DFT results

- C (Fd-3m), Si on C's site next to interstitial C, charge +1, spin 1/2, about Cs symmetry, nucleus: C with 3 C at 1.40 to 1.49 Å and 1 Si at 1.78 Å, 2.12 Å from the atom with the most spin: DD-PBE0 on HSE06 geometries carbon-13 contact hyperfine coupling 94.5 MHz, ¹³C anisotropic hyperfine parameter b (A∥ = a + 2b) 11.6 MHz, Voronoi spin population of the atom 0.094 electrons
- 4H-carborundum (P63mc), Pd-on-Si substitution, 4H polytype, charge +1, spin 1/2, on the hexagonal site of Si, about C3v symmetry, nucleus: C with 3 Si at 1.88 to 1.90 Å and 1 Pd at 2.02 Å, 3.38 Å from the atom with the most spin, mean of 3 alike: r2SCAN on HSE06 geometries (remark: in a test radical the isotropic part was over 25% off the all-electron value) carbon-13 contact hyperfine coupling 6.76 MHz, ¹³C anisotropic hyperfine parameter b (A∥ = a + 2b) 5.63 MHz